DFT results

formula; symmetry; system; method; two-model consensus thermoelectric power at 300 K with no doping [uV/K]
tetragonal CaSnBi₂; I4̄2d; temperature: 300, bands: hse06; derived from Boltzmann transport at a constant relaxation time (r2SCAN's bands fitted to HSE06's, with spin-orbit coupling), and from Boltzmann transport with scattering in proportion to the density of states (r2SCAN's bands fitted to HSE06's, with spin-orbit coupling); 49
Cu2ZnGeTe4; I-42m; temperature: 300, bands: hse06; derived from Boltzmann transport at a constant relaxation time (r2SCAN's bands fitted to HSE06's, with spin-orbit coupling), and from Boltzmann transport with scattering in proportion to the density of states (r2SCAN's bands fitted to HSE06's, with spin-orbit coupling); -99
rhombohedral BiCuTeSe; R3m; temperature: 300, bands: hse06; derived from Boltzmann transport at a constant relaxation time (r2SCAN's bands fitted to HSE06's, with spin-orbit coupling), and from Boltzmann transport with scattering in proportion to the density of states (r2SCAN's bands fitted to HSE06's, with spin-orbit coupling); -108
tetragonal SrSnBi₂; I4̄2d; temperature: 300, bands: hse06; derived from Boltzmann transport at a constant relaxation time (r2SCAN's bands fitted to HSE06's, with spin-orbit coupling), and from Boltzmann transport with scattering in proportion to the density of states (r2SCAN's bands fitted to HSE06's, with spin-orbit coupling); 0.0
tetragonal AgCuHgGeTe₄; I4̄; temperature: 300, bands: hse06; derived from Boltzmann transport at a constant relaxation time (r2SCAN's bands fitted to HSE06's, with spin-orbit coupling), and from Boltzmann transport with scattering in proportion to the density of states (r2SCAN's bands fitted to HSE06's, with spin-orbit coupling); -105
Sn3Ge; P-4m2; -; derived from Boltzmann transport at a constant relaxation time (r2SCAN's bands fitted to HSE06's, with spin-orbit coupling), and from Boltzmann transport with scattering in proportion to the density of states (r2SCAN's bands fitted to HSE06's, with spin-orbit coupling); -10
trigonal TiMoS₄; P3̄m1; temperature: 300, bands: hse06; derived from Boltzmann transport at a constant relaxation time (r2SCAN's bands fitted to HSE06's, with spin-orbit coupling), and from Boltzmann transport with scattering in proportion to the density of states (r2SCAN's bands fitted to HSE06's, with spin-orbit coupling); 0.0
Y2BiO2; Cmce; temperature: 300, bands: hse06; derived from Boltzmann transport at a constant relaxation time (r2SCAN's bands fitted to HSE06's, with spin-orbit coupling), and from Boltzmann transport with scattering in proportion to the density of states (r2SCAN's bands fitted to HSE06's, with spin-orbit coupling); 16
stannite Cu₂HgSnTe₄; -; temperature: 300, bands: hse06; derived from Boltzmann transport at a constant relaxation time (r2SCAN's bands fitted to HSE06's, with spin-orbit coupling), and from Boltzmann transport with scattering in proportion to the density of states (r2SCAN's bands fitted to HSE06's, with spin-orbit coupling); -176
cubic NaAc₃GeTe₃; Pm3̄m; -; derived from Boltzmann transport at a constant relaxation time (r2SCAN's bands fitted to HSE06's, with spin-orbit coupling), and from Boltzmann transport with scattering in proportion to the density of states (r2SCAN's bands fitted to HSE06's, with spin-orbit coupling); -2
hexagonal HfSe; P6̄m2; -; derived from Boltzmann transport at a constant relaxation time (r2SCAN's bands fitted to HSE06's, with spin-orbit coupling), and from Boltzmann transport with scattering in proportion to the density of states (r2SCAN's bands fitted to HSE06's, with spin-orbit coupling); 12